Simulation summary

Crystal  Space group  Case  Theory  Remark  Surface energy σ [J/m2]
Ag2AlPd2(110)  No. 139  slab thickness = 6.1 Å  r²SCAN+SOC  -  1.29
Ir3U(111)  No. 221  slab thickness = 11.6 Å  HSEsol  doubtful: it includes the strain energy of another functional's geometry  2.59
NiSn4  P4/nbm  (100) surface, 6.3 Å film  MACE-MPA-0 (machine-learned potential)  -  0.40
LaMgPd2(10-10)  No. 166  slab thickness = 7.8 Å  HISS  doubtful: it includes the strain energy of another functional's geometry  1.08
Ga4PdRh2Y(11-20)  No. 166  slab thickness = 6.3 Å  DFT (PBEsol)  -  1.45
La2O2Pd(100)  No. 139  slab thickness = 7.9 Å  DFT (PBEsol)  -  0.75
Ag2Al(100)  No. 129  slab thickness = 8.6 Å  WC  doubtful: it includes the strain energy of another functional's geometry  1.12
AlFeMn(100)  No. 129  slab thickness = 11.2 Å  PET-OMat-S (machine-learned potential)  -  2.45
SrNiF4  Cmc21  (010) surface, 21.5 Å film  hybrid DFT (HSE06)  not the ground state  0.38
YPd5Al2  I4/mmm  (100) surface, 6.1 Å film  MACE-MPA-0 (machine-learned potential)  -  1.36
rocksalt AmP(110)  -  slab thickness = 6.0 Å  DFT (r2SCAN)  -  1.33
Ca8N4P(001)  No. 216  slab thickness = 5.2 Å  DFT (r2SCAN)  doubtful: it includes the strain energy of another functional's geometry  0.52